Compound & Space group & Functional & Result \\
\hline
monoclinic HfN$_{4}$Sc$_{2}$Y & P2/m & r2SCAN & electrons per atom (filled shells, N 2p) 4.2; band centre from the Fermi level (filled shells, N 2p) -4.20 eV \\
hexagonal IrLa$_{3}$Pd$_{2}$Sn$_{3}$ & P$\bar{6}$2m & r2SCAN & reflectance (450 nm) 49 %; reflectance (550 nm) 48 %; reflectance (633 nm) 52 %; reflectance (650 nm) 52 % \\
tetragonal LaNiRhSb$_{2}$ & P4/nmm & r2SCAN & bulk modulus 111 GPa \\
C12H11N5O2S & P-1 & r²SCAN+rVV10 & nearest neighbours (C–S) 1.64 Å \\
monoclinic Ca$_{2}$N$_{4}$TaY & P2/m & r2SCAN & electron density of states mass 0.38 m_e; effective density of conduction states at 300 K 5.9e+18 per cm³; distance to the next conduction band 2.43 eV; hole mass 0.50 m_e; hole density of states mass 0.52 m_e; effective density of valence states at 300 K 9.4e+18 per cm³ \\
orthorhombic AgBaCeS$_{2}$Se & Cmcm & r²SCAN+rVV10 & hole mass (along a) 48 m_e \\
rhombohedral As$_{3}$BiTe$_{4}$Y$_{8}$ & R$\bar{3}$m & r²SCAN+rVV10 & interband ε2 (3 eV) 7.3; interband ε2 (5 eV) 10 \\
tetragonal CaFeP$_{2}$Rh & I$\bar{4}$m2 & r2SCAN & bulk modulus 93 GPa \\